compound & space group & method & remark & formation enthalpy [eV/atom] \\
\hline
ZrLu$_{2}$O$_{5}$ & Cmcm & r2SCAN & - & -3.8 \\
NiRuLaAs$_{2}$ & P4/nmm & r2SCAN & - & -0.9 \\
Ca2Pd3 & P4/mbm & PBEsol & - & -0.6 \\
Cu$_{5}$Pt$_{7}$ & P4mm & PET-OMat-S (machine-learned potential) & - & -0.1 \\
SrPtAl2 & R-3m & HSE06 & doubtful: it includes the strain energy of another functional's geometry & -0.8 \\
Ca3Y3P3TeS2 & Cm & r2SCAN & - & -2.0 \\
CuPt$_{2}$Ti & P4/mmm & HSE06 & doubtful: it includes the strain energy of another functional's geometry & -0.8 \\
CeCs$_{2}$I$_{6}$ & P$\bar{3}$m1 & SevenNet-l3i5 (machine-learned potential) & - & -1.5 \\